layer of atomically adsorbed N on the RhAl(110) face terminated by both Al and Rh, 5.3 at./nm² of N; r2SCAN+rVV10 on rescaled rev-vdW-DF2 geometries (remark: the same calculation in rev-vdW-DF2 missed its lab check on pure metals; metastable, as a structure with two adatoms bonded lies lower); integral adsorption energy per N atom relative to gaseous NH3 − 3/2 H2, negative if exothermic: 1.22 eV